Simulation summary

r2SCAN+D3(BJ) run on AsPTe₃ in P2/m (remark: doubtful: the cell and its end members may not have kept one structure) finished: mixing enthalpy with respect to R3̄m As₂Te₃ and R3̄m P₂Te₃ = 6.490 meV per atom